formula & symmetry & case & functional & result \\
\hline
TiMoCN & R$\bar{3}$m & - & GGA-PBEsol & lowest Γ-point phonon frequency excluding acoustic modes (imaginary reported as negative) 72.92 cm-1 \\
Be$_{2}$SeTe & I$\bar{4}$2d & (100) plane strained biaxially by +2.25% & r2SCAN+D3(BJ) & lowest Γ-point phonon frequency excluding acoustic modes (imaginary reported as negative) 115.6 cm-1; average high-frequency dielectric constant 6.318; long-wavelength refractive index n$_{∞}$ averaged over polarisation directions 2.514 \\
Si$_{4}$Ge$_{3}$Sn & Cm & - & PET-OMAD-S (machine-learned potential) & lowest Γ-point phonon frequency excluding acoustic modes (imaginary reported as negative) 39.36 cm-1 \\
TiAg$_{5}$ & P4/mmm & keeping the HfAg$_{5}$ lattice & MACE-MPA-0 (machine-learned potential) & lowest Γ-point phonon frequency excluding acoustic modes (imaginary reported as negative) 53.17 cm-1 \\
K2CdSnS4 & I-4 & at 0.5 GPa & r²SCAN & lowest Γ-point phonon frequency excluding acoustic modes (imaginary reported as negative) 56.88 cm-1; average high-frequency dielectric constant 4.242; long-wavelength refractive index n$_{∞}$ averaged over polarisation directions 2.059; linear birefringence (e-ray index minus o-ray index) -0.101 \\
YCu$_{3}$P$_{2}$ & P$\bar{3}$m1 & - & HSE & lowest Γ-point phonon frequency excluding acoustic modes (imaginary reported as negative) 97.18 cm-1 \\
Li$_{2}$CdSnS$_{4}$ & I$\bar{4}$2m & (001) plane strained biaxially by +3% & GGA-PBEsol & lowest Γ-point phonon frequency excluding acoustic modes (imaginary reported as negative) 70.46 cm-1; average high-frequency dielectric constant 5.459; long-wavelength refractive index n$_{∞}$ averaged over polarisation directions 2.337; linear birefringence (e-ray index minus o-ray index) -0.113 \\
BaRhCu$_{2}$ & R3m & - & GGA-PBEsol & lowest Γ-point phonon frequency excluding acoustic modes (imaginary reported as negative) 41.66 cm-1; phonon resistivity ρ$_{ph}$ perpendicular to c at T = 300 K 9.611 micro-ohm cm; phonon resistivity ρ$_{ph}$ parallel to c at T = 300 K 51.84 micro-ohm cm; dimensionless electron–phonon coupling λ$_{el}$-ph 0.211; electronic mean free path at T = 300 K 12.23 nm \\
MgCd$_{2}$Zn$_{2}$Se$_{5}$ & I$\bar{4}$m2 & - & GGA-PBEsol & lowest Γ-point phonon frequency excluding acoustic modes (imaginary reported as negative) 35.12 cm-1 \\
Cd$_{3}$ZnS$_{3}$Te & Pm & (010) plane strained biaxially by -1% & Stillinger-Weber (force field) & lowest Γ-point phonon frequency excluding acoustic modes (imaginary reported as negative) 80.06 cm-1 \\
K$_{2}$TlAsCl$_{6}$ & R3 & (11$\bar{2}$0) plane strained biaxially by +0.8% & MACE-MPA-0 (machine-learned potential) & lowest Γ-point phonon frequency excluding acoustic modes (imaginary reported as negative) 31.12 cm-1 \\
Li$_{2}$AlGaI$_{8}$ & C2 & uniaxial strain ε = +1.5% along [001] & r²SCAN & lowest Γ-point phonon frequency excluding acoustic modes (imaginary reported as negative) 23.36 cm-1; average high-frequency dielectric constant 3.314; long-wavelength refractive index n$_{∞}$ averaged over polarisation directions 1.821 \\
Ba$_{2}$CuNiO$_{4}$ & C2/m & - & SevenNet-l3i5+D3(BJ) (machine-learned potential) & lowest Γ-point phonon frequency excluding acoustic modes (imaginary reported as negative) 63.83 cm-1 \\
Fe$_{2}$RuZn$_{3}$ & P4/mmm & keeping the Fe$_{2}$RuAl$_{3}$ lattice & SevenNet-l3i5 (machine-learned potential) & lowest Γ-point phonon frequency excluding acoustic modes (imaginary reported as negative) 109.3 cm-1 \\
SrNiRuGe$_{2}$ & I$\bar{4}$m2 & +3% biaxial strain parallel to (001), zero out-of-plane strain & MACE-MPA-0 (machine-learned potential) & lowest Γ-point phonon frequency excluding acoustic modes (imaginary reported as negative) 98.33 cm-1 \\
NaLi$_{2}$YP$_{2}$ & P$\bar{3}$m1 & - & GGA-PBEsol & lowest Γ-point phonon frequency excluding acoustic modes (imaginary reported as negative) 139.9 cm-1 \\